First-principles data

Within rev-vdW-DF2, BiSb3Se6 (space group Cm) is found to have a ΔHf of -0.30 eV atom⁻¹.
Within PBE+D3(BJ), InGa2AlO6 (space group Cm) (remark: doubtful: it includes the strain energy of another functional's geometry) is found to have a ΔHf of -2.04 eV atom⁻¹.